crystal & system & theory & remark & Hf 4f7/2 core-level binding energy (CLBE, from the surface's pre-adsorption vacuum level, aligned to one measured peak) [eV] \\
\hline
hydroxylated monoclinic HfO2(001), with 7.6 bridging OH per nm² & surface Hf atom (bonded to 6 O, and to F of the adsorbate; 1.2 Å below the adsorbate-free surface's top heavy atom) beside intact adsorbed SiF4, coverage 0.95 per nm² & HSE06 ΔSCF on r2SCAN+rVV10 geometries & its lab check passed, but had no case like this; its calibration, in a metal, may not carry over; less sure for a transition metal in a compound & 21.78 \\